Simulation summary

cubic CaScAuSn [F-43m, #216], recoil-free γ-ray resonance absorption by tin-119
functional: r2SCAN meta-GGA
isomer shift at Sn nuclei (CaSnO3 or SnO2 standard): 2.01 mm/s
Sn quadrupole splitting: 0.00 mm/s

orthorhombic Ca3Ag3P [Cmcm, #63]
functional: r2SCAN meta-GGA
bandwidth of hyperbolic dispersion: 0.38 eV
average interband ε₂ between 800 and 2500 nm: 21

monoclinic Sb2P5O16 [Pc, #7], recoil-free γ-ray resonance absorption by antimony-121
functional: r2SCAN meta-GGA
site-averaged isomer shift δIS (rel. to InSb): -5.86 mm/s

monoclinic Ca6As2PBr3 [C2/m, #12]
functional: r2SCAN+rVV10
calculated direct gap Eg^dir: 2.05 eV